Calculated properties

At the rev-vdW-DF2 level, the transition state for diffusion of S into the stepped Rh(211) surface (S areal density 1.4 × 10¹⁴ cm⁻², lowest-energy subsurface site no deeper than 2.15 Å ↔ lowest-energy site at 2.15–4.3 Å depth) (remark: the saddle leads to a state with a displaced host atom) shows a maximum host-atom displacement of 0.89 Å and an E_strain(host) of 3.18 eV.
At the DFT-r2SCAN level, a vanadium dopant on a Zr site in monoclinic ZrO₂ (most stable configuration of each charge state) (remark: the supercell may bias an open shell's anisotropy; not checked against measurements) shows an algebraically smallest eigenvalue of P_ij, the elastic dipole tensor, in the 0 charge state (positive if the crystal expands) of -11.0 eV, a P_2 (q = 0), elastic dipole tensor eigenvalue with P_1 ≤ P_2 ≤ P_3 (positive for expansion) of -7.7 eV and a P_1 in the 0 charge state (elastic dipole principal values ordered P_1 ≥ P_2 ≥ P_3, positive for dilatation of the crystal) of -5.0 eV.
According to PBEsol on HSE06 geometries, the Ti-Si pair (Ti_Hf–Si_Hf) in monoclinic HfO₂ (charge -1, spin 1/2, about C1 symmetry, nucleus: Hf with 7 O at 2.05 to 2.25 Å, 3.33 Å from the atom with the most spin) (remark: hardly checked against measurements for such a metal; the isotropic part lacks core polarization) has a Hf-177 isotropic HFCC of 12.1 MHz and a ¹⁷⁷Hf dipolar HFC A_dip (A∥ = A_iso + 2A_dip) of -0.39 MHz.
At the DLPNO-CCSD(T)/CBS//B3LYP-D4 plus ωB97M-V/SMD solvation level, the Si–H bond-breaking reaction of SiH(OH)₂-H with HF in water (3 extra explicit H2O, [etchant] = 1 M, associative alternative to the lowest pathway found) (remark: this method missed its lab check; a structure keeps a stray imaginary mode) shows a Δ‡G at 25 °C (greatest increase from the reactants or any preceding local minimum) of 80.0 kJ/mol.